First-principles data

* Y4In2O9 (space group Cm): r²SCAN (remark: doubtful: the cell and its end members may not have kept one structure) energy of mixing from Y2O3 and In2O3 in the C2/m structure 34.70 meV/atom